First-principles data

Compound & Space group & Method & Mean Cd NN distance [Å] & Mean Zn NN distance [Å] \\
\hline
CdZnK2STe2 & #8 & DFT-r2SCAN & 2.486 & 2.287 \\